Simulation summary

| formula | symmetry | functional | result |
|---|---|---|---|
| Nb3SeI3Br4 | P3m1, no. 156 | DFT-HSE06 | theoretical electronic band gap 1.48 eV |
| EuYCuSeS2 | Cmcm | r²SCAN shifted to the HSE06 gap | theoretical onset–gap separation (E_onset − E_gap) 0.02 eV; photon energy at which the direct absorption coefficient reaches 10 μm⁻¹ 1.62 eV; α_direct at λ = 589 nm 8.6 per μm; photovoltaic efficiency limit of a 0.5 μm film from direct optical transitions 31.2 % |
| YSc6Hf2 | P-6m2, no. 187 | DFT-r2SCAN | resistivity–mean free path product along the worst axis 524 ×10⁻¹⁶ Ω m²; transport spin polarization 9 % |
| Na2SrSn3O8 | R3m, no. 160 | DFT-r2SCAN | mean atomic volume 14.4 Å^3/atom |
| Y2HfNiCu2Al3 | Amm2, no. 38 | DFT-r2SCAN | optical reflectivity R at 450 nm 51 %; optical reflectivity R at 550 nm 52 %; optical reflectivity R at 633 nm 52 %; optical reflectivity R at 650 nm 53 % |
| YAgSnS3 | Pnma, no. 62 | DFT-r2SCAN | number of electrons in occupied 3p states per S atom 4.8; normalized first moment of the occupied S 3p projected density of states about the VBM -2.64 eV |
| Sr3CaGe2 | Ibam | DFT-r2SCAN | K/μ 1.66; longitudinal sound velocity 3.51 km s⁻¹; vt 2.03 km s⁻¹; average sound speed v_avg 2.25 km s⁻¹; θD 207 K; theoretical minimum κL 0.40 W/(m·K) |
| Ba3PbI2 | C2/c, no. 15 | r²SCAN+rVV10 | mean atomic volume 45.3 Å^3/atom |
| C17H13N3O | P-1 | r²SCAN+rVV10 | minimum hydrogen–nitrogen bond distance d_min 1.02 Å; minimum carbon–hydrogen bond distance d_min 1.08 Å; minimum carbon–nitrogen bond distance d_min 1.16 Å; minimum carbon–oxygen bond distance d_min 1.33 Å; shortest C–C bond length 1.36 Å |
| Mn5B6 | Cmmm, no. 65 | DFT-r2SCAN | μ0M 1.46 T; spin polarisation at the Fermi level 23 % |
| ZrInAl | I4_1/amd, no. 141 | DFT-r2SCAN | electronic DOS at the Fermi energy 0.26 per eV per atom |
| BaCa2AgF8 | P-1, no. 2 | DFT-r2SCAN | average volume of silver atoms by Bader partitioning 16.1 Å3; average volume of barium atoms by Bader partitioning 22.8 Å3; average volume of calcium atoms by Bader partitioning 11.9 Å3; average volume of fluorine atoms by Bader partitioning 14.9 Å3 |
| ScNbCo | C2/m | DFT-r2SCAN | resistivity–mean free path product along the worst axis 27.9 ×10⁻¹⁶ Ω m² |
| Sc5IrGa4 | P4/mmm, no. 123 | DFT-r2SCAN | PDOS(EF) of scandium 3d orbitals per eV per atom of Sc 0.50; PDOS(EF) of iridium 5d orbitals per eV per atom of Ir 0.78; PDOS(EF) of gallium 4s orbitals per eV per atom of Ga 0.043; PDOS(EF) of gallium 4p orbitals per eV per atom of Ga 0.16 |
| LaY3V4O16 | C222, no. 21 | DFT-r2SCAN | elastic stiffness constant C44 94.9 GPa; elastic stiffness constant C55 45.3 GPa; elastic stiffness constant C66 45.4 GPa |
| C11H10AgN3O3 | P2/c, no. 13 | r²SCAN+rVV10 | number of electrons in occupied 2p states per N atom 3.0; normalized first moment of the occupied N 2p projected density of states about the VBM -5.71 eV; number of electrons in occupied 1s states per H atom 0.7; normalized first moment of the occupied H 1s projected density of states about the VBM -6.17 eV |